formula; symmetry; case; functional; remark; result
cubic In2O3; -; substitutional As on the In site, S6-symmetric In site, charge +2, no free-carrier scattering, 1e20 defects/cm³; r2SCAN + T-matrix and Boltzmann transport; this method missed its lab check on dopants that give free carriers; "average mass-only phonon-defect scattering rate at 0.5 THz 0.0019 ns⁻¹; average mass-only phonon-defect scattering rate at 1 THz 0.029 ns⁻¹; average mass-only phonon-defect scattering rate at 1.5 THz 0.15 ns⁻¹; average mass-only phonon-defect scattering rate at 2 THz 0.54 ns⁻¹; average mass-only phonon-defect scattering rate at 3 THz 6.2 ns⁻¹; average mass-only phonon-defect scattering rate at 4 THz 13 ns⁻¹"
3C-SiC; F-43m, No. 216; substitutional Mo on the Si site, neutral, 2 unpaired electrons, 1e20 defects/cm³; HSE06 (partly with r2SCAN force constants) + T-matrix and Boltzmann transport; "the same calculation in r2SCAN missed its lab check; leaves out scattering by the defect's spin or reorientation; from a small supercell, whose images affect the defect strongly"; "average mass-only phonon-defect scattering rate at 2 THz 0.47 ns⁻¹; average mass-only phonon-defect scattering rate at 3 THz 3.3 ns⁻¹; average mass-only phonon-defect scattering rate at 4 THz 19 ns⁻¹; average mass-only phonon-defect scattering rate at 6 THz 320 ns⁻¹; average mass-only phonon-defect scattering rate at 8 THz 96 ns⁻¹; average mass-only phonon-defect scattering rate at 12 THz 56 ns⁻¹"
InN; -; substitutional Mg on the In site, charge -1, no free-carrier scattering, 1e20 defects/cm³; PBEsol (partly with r2SCAN force constants) + T-matrix and Boltzmann transport; "the same calculation in r2SCAN missed its lab check on dopants that give free carriers; the host's gap nearly or wholly closes in this functional"; "average mass-only phonon-defect scattering rate at 0.5 THz 0.013 ns⁻¹; average mass-only phonon-defect scattering rate at 1 THz 0.19 ns⁻¹; average mass-only phonon-defect scattering rate at 1.5 THz 0.90 ns⁻¹; average mass-only phonon-defect scattering rate at 2 THz 2.6 ns⁻¹; average mass-only phonon-defect scattering rate at 3 THz 21 ns⁻¹; average mass-only phonon-defect scattering rate at 4 THz 51 ns⁻¹"
GaP; -; substitutional H on the P site, neutral, H relaxed off the site, like an interstitial beside a vacancy, 1e20 defects/cm³; PBEsol (partly with r2SCAN force constants) + T-matrix and Boltzmann transport; the same calculation in r2SCAN missed its lab check; "average mass-only phonon-defect scattering rate at 0.5 THz 0.0020 ns⁻¹; average mass-only phonon-defect scattering rate at 1 THz 0.033 ns⁻¹; average mass-only phonon-defect scattering rate at 1.5 THz 0.19 ns⁻¹; average mass-only phonon-defect scattering rate at 2 THz 0.76 ns⁻¹; average mass-only phonon-defect scattering rate at 3 THz 7.4 ns⁻¹"
c-BN; -; substitutional Cl on the N site, charge +2, no free-carrier scattering, 1e20 defects/cm³; HSE06 (partly with r2SCAN force constants) + T-matrix and Boltzmann transport; "the same calculation in r2SCAN missed its lab check on dopants that give free carriers; from a small supercell, whose images affect the defect strongly"; "average mass-only phonon-defect scattering rate at 3 THz 0.066 ns⁻¹; average mass-only phonon-defect scattering rate at 4 THz 0.23 ns⁻¹; average mass-only phonon-defect scattering rate at 6 THz 1.5 ns⁻¹; average mass-only phonon-defect scattering rate at 8 THz 6.6 ns⁻¹; average mass-only phonon-defect scattering rate at 12 THz 94 ns⁻¹; average mass-only phonon-defect scattering rate at 16 THz 84 ns⁻¹"
wurtzite AlN; P63mc; V on Al's site, charge +2, no free-carrier scattering, 1e20 defects/cm³; PBEsol (partly with r2SCAN force constants) + T-matrix and Boltzmann transport; the same calculation in r2SCAN missed its lab check on dopants that give free carriers; "average mass-only phonon-defect scattering rate at 2 THz 0.12 ns⁻¹; average mass-only phonon-defect scattering rate at 3 THz 0.70 ns⁻¹; average mass-only phonon-defect scattering rate at 4 THz 2.9 ns⁻¹; average mass-only phonon-defect scattering rate at 6 THz 43 ns⁻¹; average mass-only phonon-defect scattering rate at 8 THz 40 ns⁻¹; average mass-only phonon-defect scattering rate at 12 THz 32 ns⁻¹"
ZnInGaO4; R3m; P on O's site, ordered model, (3 Ga + 1 Zn)-coordinated O site, charge +1, P relaxed off the site, no free-carrier scattering, 1e20 defects/cm³; PBEsol (partly with r2SCAN force constants) + T-matrix and Boltzmann transport; "the same calculation in r2SCAN missed its lab check on dopants that give free carriers; the real, disordered material conducts heat much less well"; "average mass-only phonon-defect scattering rate at 0.5 THz 0.00028 ns⁻¹; average mass-only phonon-defect scattering rate at 1 THz 0.0044 ns⁻¹; average mass-only phonon-defect scattering rate at 1.5 THz 0.023 ns⁻¹; average mass-only phonon-defect scattering rate at 2 THz 0.063 ns⁻¹; average mass-only phonon-defect scattering rate at 3 THz 0.23 ns⁻¹; average mass-only phonon-defect scattering rate at 4 THz 1.5 ns⁻¹"
GaAs; -; substitutional H on the As site, neutral, H relaxed off the site, like an interstitial beside a vacancy, 1e20 defects/cm³; r2SCAN + T-matrix and Boltzmann transport; "this method missed its lab check; rough, as an atom is too loosely held to be harmonic"; "average mass-only phonon-defect scattering rate at 0.5 THz 0.012 ns⁻¹; average mass-only phonon-defect scattering rate at 1 THz 0.19 ns⁻¹; average mass-only phonon-defect scattering rate at 1.5 THz 1.1 ns⁻¹; average mass-only phonon-defect scattering rate at 2 THz 5.3 ns⁻¹; average mass-only phonon-defect scattering rate at 3 THz 28 ns⁻¹; average mass-only phonon-defect scattering rate at 4 THz 11 ns⁻¹"
cassiterite (SnO2); -; substitutional Ti on the Sn site, neutral, 1e20 defects/cm³; HSE06 (partly with r2SCAN force constants) + T-matrix and Boltzmann transport; the same calculation in r2SCAN missed its lab check; "average mass-only phonon-defect scattering rate at 1.5 THz 0.26 ns⁻¹; average mass-only phonon-defect scattering rate at 2 THz 0.87 ns⁻¹; average mass-only phonon-defect scattering rate at 3 THz 5.2 ns⁻¹; average mass-only phonon-defect scattering rate at 4 THz 23 ns⁻¹; average mass-only phonon-defect scattering rate at 6 THz 48 ns⁻¹; average mass-only phonon-defect scattering rate at 8 THz 33 ns⁻¹"
Si; -; Ni at a substitutional site, neutral, 1e20 defects/cm³; r2SCAN + T-matrix and Boltzmann transport; "this method missed its lab check; the change in the bonds probably reaches beyond the atoms calculated; rough, as its electronic state depends on the k-points; rough, as an atom is too loosely held to be harmonic"; "average mass-only phonon-defect scattering rate at 1 THz 0.033 ns⁻¹; average mass-only phonon-defect scattering rate at 1.5 THz 0.19 ns⁻¹; average mass-only phonon-defect scattering rate at 2 THz 0.76 ns⁻¹; average mass-only phonon-defect scattering rate at 3 THz 11 ns⁻¹; average mass-only phonon-defect scattering rate at 4 THz 50 ns⁻¹; average mass-only phonon-defect scattering rate at 6 THz 27 ns⁻¹"
MgO; -; substitutional Ti on the Mg site, charge +2, no free-carrier scattering, 1e20 defects/cm³; PBEsol (partly with r2SCAN force constants) + T-matrix and Boltzmann transport; the same calculation in r2SCAN missed its lab check on dopants that give free carriers; "average mass-only phonon-defect scattering rate at 2 THz 0.11 ns⁻¹; average mass-only phonon-defect scattering rate at 3 THz 0.68 ns⁻¹; average mass-only phonon-defect scattering rate at 4 THz 3.2 ns⁻¹; average mass-only phonon-defect scattering rate at 6 THz 61 ns⁻¹; average mass-only phonon-defect scattering rate at 8 THz 40 ns⁻¹; average mass-only phonon-defect scattering rate at 12 THz 15 ns⁻¹"
monoclinic Ga2O3; -; substitutional Y on the Ga site, octahedral Ga site, neutral, 1e20 defects/cm³; HSE06 (partly with r2SCAN force constants) + T-matrix and Boltzmann transport; "the same calculation in r2SCAN missed its lab check; the longest shear waves are probably too slow"; average mass-only phonon-defect scattering rate at 1 THz 0.0062 ns⁻¹
monoclinic ZrO2; P21/c; N on O's site, threefold O site, charge -1, no free-carrier scattering, 1e20 defects/cm³; HSE06 (partly with r2SCAN force constants) + T-matrix and Boltzmann transport; "the same calculation in r2SCAN missed its lab check on dopants that give free carriers; the host's anharmonic force constants fit less well than usual"; "average mass-only phonon-defect scattering rate at 1.5 THz 0.00024 ns⁻¹; average mass-only phonon-defect scattering rate at 2 THz 0.00078 ns⁻¹; average mass-only phonon-defect scattering rate at 3 THz 0.0043 ns⁻¹; average mass-only phonon-defect scattering rate at 4 THz 0.040 ns⁻¹; average mass-only phonon-defect scattering rate at 6 THz 0.43 ns⁻¹; average mass-only phonon-defect scattering rate at 8 THz 2.8 ns⁻¹"
zinc-blende BP; -; substitutional In on the B site, neutral, 1e20 defects/cm³; HSE06 (partly with r2SCAN force constants) + T-matrix and Boltzmann transport; "the same calculation in r2SCAN missed its lab check; from a small supercell, whose images affect the defect strongly"; "average mass-only phonon-defect scattering rate at 1.5 THz 0.46 ns⁻¹; average mass-only phonon-defect scattering rate at 2 THz 1.7 ns⁻¹; average mass-only phonon-defect scattering rate at 3 THz 17 ns⁻¹; average mass-only phonon-defect scattering rate at 4 THz 210 ns⁻¹; average mass-only phonon-defect scattering rate at 6 THz 140 ns⁻¹; average mass-only phonon-defect scattering rate at 8 THz 77 ns⁻¹"
InP; -; substitutional W on the In site, charge +1, 2 unpaired electrons, no free-carrier scattering, 1e20 defects/cm³; PBEsol (partly with r2SCAN force constants) + T-matrix and Boltzmann transport; "the same calculation in r2SCAN missed its lab check on dopants that give free carriers; leaves out scattering by the defect's spin or reorientation"; "average mass-only phonon-defect scattering rate at 0.5 THz 0.024 ns⁻¹; average mass-only phonon-defect scattering rate at 1 THz 0.81 ns⁻¹; average mass-only phonon-defect scattering rate at 1.5 THz 22 ns⁻¹; average mass-only phonon-defect scattering rate at 2 THz 14 ns⁻¹; average mass-only phonon-defect scattering rate at 3 THz 1.7 ns⁻¹"
corundum (Al2O3); -; substitutional Mn on the Al site, charge +1, 3 unpaired electrons, no free-carrier scattering, 1e20 defects/cm³; PBEsol (partly with r2SCAN force constants) + T-matrix and Boltzmann transport; "the same calculation in r2SCAN missed its lab check on dopants that give free carriers; leaves out scattering by the defect's spin or reorientation"; "average mass-only phonon-defect scattering rate at 2 THz 0.096 ns⁻¹; average mass-only phonon-defect scattering rate at 3 THz 0.60 ns⁻¹; average mass-only phonon-defect scattering rate at 4 THz 2.7 ns⁻¹; average mass-only phonon-defect scattering rate at 6 THz 45 ns⁻¹; average mass-only phonon-defect scattering rate at 8 THz 65 ns⁻¹; average mass-only phonon-defect scattering rate at 12 THz 30 ns⁻¹"
diamond (C); -; Cl at a substitutional site, charge +1, no free-carrier scattering, 1e20 defects/cm³; r2SCAN + T-matrix and Boltzmann transport; this method missed its lab check on dopants that give free carriers; "average mass-only phonon-defect scattering rate at 4 THz 0.18 ns⁻¹; average mass-only phonon-defect scattering rate at 6 THz 1.1 ns⁻¹; average mass-only phonon-defect scattering rate at 8 THz 5.0 ns⁻¹; average mass-only phonon-defect scattering rate at 12 THz 82 ns⁻¹; average mass-only phonon-defect scattering rate at 16 THz 140 ns⁻¹; average mass-only phonon-defect scattering rate at 24 THz 68 ns⁻¹"
rutile GeO2; P42/mnm; N on O's site, neutral, 1 unpaired electron, 1e20 defects/cm³; r2SCAN + T-matrix and Boltzmann transport; "this method missed its lab check; leaves out scattering by the defect's spin or reorientation"; "average mass-only phonon-defect scattering rate at 1.5 THz 0.00011 ns⁻¹; average mass-only phonon-defect scattering rate at 2 THz 0.00034 ns⁻¹; average mass-only phonon-defect scattering rate at 3 THz 0.0016 ns⁻¹; average mass-only phonon-defect scattering rate at 4 THz 0.0044 ns⁻¹; average mass-only phonon-defect scattering rate at 6 THz 0.034 ns⁻¹; average mass-only phonon-defect scattering rate at 8 THz 0.23 ns⁻¹"
ZnO; -; substitutional Fe on the Zn site, charge +1, 5 unpaired electrons, no free-carrier scattering, 1e20 defects/cm³; PBEsol (partly with r2SCAN force constants) + T-matrix and Boltzmann transport; "the same calculation in r2SCAN missed its lab check on dopants that give free carriers; leaves out scattering by the defect's spin or reorientation; the longest shear waves are probably too slow"; "average mass-only phonon-defect scattering rate at 0.5 THz 0.00027 ns⁻¹; average mass-only phonon-defect scattering rate at 1 THz 0.0041 ns⁻¹"
AlAs; -; substitutional B on the Al site, neutral, 1e20 defects/cm³; r2SCAN + T-matrix and Boltzmann transport; this method missed its lab check; "average mass-only phonon-defect scattering rate at 0.5 THz 0.00072 ns⁻¹; average mass-only phonon-defect scattering rate at 1 THz 0.012 ns⁻¹; average mass-only phonon-defect scattering rate at 1.5 THz 0.072 ns⁻¹; average mass-only phonon-defect scattering rate at 2 THz 0.30 ns⁻¹; average mass-only phonon-defect scattering rate at 3 THz 3.0 ns⁻¹; average mass-only phonon-defect scattering rate at 4 THz 4.4 ns⁻¹"
zinc-blende GeSi; F-43m, No. 216; substitutional Ga on the Si site, ordered model, charge -1, no free-carrier scattering, 1e20 defects/cm³; HSE06 (partly with r2SCAN force constants) + T-matrix and Boltzmann transport; "the same calculation in r2SCAN missed its lab check on dopants that give free carriers; the real, disordered material conducts heat much less well"; "average mass-only phonon-defect scattering rate at 0.5 THz 0.0032 ns⁻¹; average mass-only phonon-defect scattering rate at 1 THz 0.057 ns⁻¹; average mass-only phonon-defect scattering rate at 1.5 THz 0.36 ns⁻¹; average mass-only phonon-defect scattering rate at 2 THz 1.9 ns⁻¹; average mass-only phonon-defect scattering rate at 3 THz 20 ns⁻¹; average mass-only phonon-defect scattering rate at 4 THz 10 ns⁻¹"
cubic BAs; F-43m, No. 216; substitutional Fe on the B site, charge +1, no free-carrier scattering, 1e20 defects/cm³; PBEsol (partly with r2SCAN force constants) + T-matrix and Boltzmann transport; "the same calculation in r2SCAN missed its lab check on dopants that give free carriers; from a small supercell, whose images affect the defect strongly"; "average mass-only phonon-defect scattering rate at 1.5 THz 0.10 ns⁻¹; average mass-only phonon-defect scattering rate at 2 THz 0.36 ns⁻¹; average mass-only phonon-defect scattering rate at 3 THz 3.0 ns⁻¹; average mass-only phonon-defect scattering rate at 4 THz 21 ns⁻¹; average mass-only phonon-defect scattering rate at 6 THz 13 ns⁻¹; average mass-only phonon-defect scattering rate at 8 THz 5.5 ns⁻¹"
bromellite (BeO); -; substitutional Sb on the Be site, charge +1, no free-carrier scattering, 1e20 defects/cm³; r2SCAN + T-matrix and Boltzmann transport; this method missed its lab check on dopants that give free carriers; "average mass-only phonon-defect scattering rate at 3 THz 26 ns⁻¹; average mass-only phonon-defect scattering rate at 4 THz 430 ns⁻¹; average mass-only phonon-defect scattering rate at 6 THz 130 ns⁻¹; average mass-only phonon-defect scattering rate at 8 THz 56 ns⁻¹; average mass-only phonon-defect scattering rate at 12 THz 48 ns⁻¹; average mass-only phonon-defect scattering rate at 16 THz 58 ns⁻¹"
Ge; -; Sb at a substitutional site, charge +1, no free-carrier scattering, 1e20 defects/cm³; PBEsol (partly with r2SCAN force constants) + T-matrix and Boltzmann transport; "the same calculation in r2SCAN missed its lab check on dopants that give free carriers; the host's gap nearly or wholly closes in this functional"; "average mass-only phonon-defect scattering rate at 0.5 THz 0.0067 ns⁻¹; average mass-only phonon-defect scattering rate at 1 THz 0.14 ns⁻¹; average mass-only phonon-defect scattering rate at 1.5 THz 1.9 ns⁻¹; average mass-only phonon-defect scattering rate at 2 THz 13 ns⁻¹; average mass-only phonon-defect scattering rate at 3 THz 8.1 ns⁻¹; average mass-only phonon-defect scattering rate at 4 THz 3.3 ns⁻¹"